DFT results

Task: estimate the AMSET in r²SCAN result for rhombohedral Au3K3P2 (R-3m) (temperature: 300, carriers: electrons, doping: 19).
Answer: Seebeck coefficient with 10¹⁹ electrons per cm³ at 300 K by AMSET -327 μV/K

Task: estimate the AMSET (r²SCAN's bands fitted to HSE06's, with spin-orbit coupling) result for tetragonal ordered Cd0.8Zn0.2Te (I-4) (temperature: 300, bands: hse06, carriers: electrons, doping: 19).
Answer: Seebeck coefficient with 10¹⁹ electrons per cm³ at 300 K by AMSET -79 μV/K, peak power factor with electrons at 300 K by AMSET 6.8 μW/(cm K²) and peak figure of merit with electrons at 300 K for an assumed lattice 0.17

Q: What does AMSET (r²SCAN's bands fitted to HSE06's, with spin-orbit coupling) give for spinel N4Sn3?
A: The Seebeck coefficient with 10¹⁹ electrons per cm³ at 300 K by AMSET is -79 μV/K, the rate at which polar phonons scatter electrons in the pure crystal at 300 K is 5.8 per ps and the share of polar phonons in the pure crystal's scattering of electrons at 300 K is 93 %.

Task: estimate the AMSET in r²SCAN with spin-orbit coupling result for Li2HgSnTe4 (I-42m).
Answer: Seebeck coefficient with 10¹⁹ electrons per cm³ at 300 K by AMSET -178 μV/K

Task: estimate the AMSET (r²SCAN's bands fitted to HSE06's, with spin-orbit coupling) result for orthorhombic GaHKSb (Pmn2_1) (temperature: 300, bands: hse06, carriers: electrons, doping: 19).
Answer: Seebeck coefficient with 10¹⁹ electrons per cm³ at 300 K by AMSET -201 μV/K

Task: estimate the AMSET in r²SCAN with spin-orbit coupling result for monoclinic I2Pt (P2_1/c) (temperature: 300, carriers: electrons, doping: 19).
Answer: Seebeck coefficient with 10¹⁹ electrons per cm³ at 300 K by AMSET -310 μV/K

Task: estimate the AMSET (r²SCAN's bands fitted to HSE06's, with spin-orbit coupling) result for orthorhombic Ca2GeO4 (Pnma).
Answer: Seebeck coefficient with 10¹⁹ electrons per cm³ at 300 K by AMSET -171 μV/K, conductivity with 10¹⁹ electrons per cm³ at 300 K by AMSET 90 S/cm, rate at which polar phonons scatter electrons in the pure crystal at 300 K 58.6 per ps and share of polar phonons in the pure crystal's scattering of electrons at 300 K 100 %

Task: estimate the AMSET (r²SCAN's bands fitted to HSE06's, with spin-orbit coupling) result for InP (temperature: 300, bands: hse06, carriers: electrons, doping: 19).
Answer: Seebeck coefficient with 10¹⁹ electrons per cm³ at 300 K by AMSET -70 μV/K, peak power factor with electrons at 300 K by AMSET 9.3 μW/(cm K²) and peak figure of merit with electrons at 300 K for an assumed lattice 0.22